antifluorite potassium selenide by HSE06@PBE -> calculated band gap E_g 2.96 eV